{"formula": "CdCuSi2P4", "sg": "I-4", "xc": "LDA", "volume [Å³ per atom]": 18.8}
{"formula": "Cu3Pd3In2SnSb", "sg": "Pm, #6", "xc": "PBEsol", "volume [Å³ per atom]": 17.5}
{"formula": "Cu2Sb3", "sg": "R-3c, #167", "xc": "SevenNet-0 (machine-learned potential)", "volume [Å³ per atom]": 21.8}
{"formula": "NaRhSe2", "sg": "R-3m, #166", "xc": "HSE06", "volume [Å³ per atom]": 20.3}